Computed values

Calculations on a neutral N monovacancy in orthorhombic ScTiN (Pnma) with r²SCAN yield a total magnetic moment difference (cell with one vacancy minus perfect cell) of 0.14 μB.